Calculated properties

formula  case  method  theoretical band gap [eV]
GeBi₂SeTe₃  nanosheet  HSE06  1.05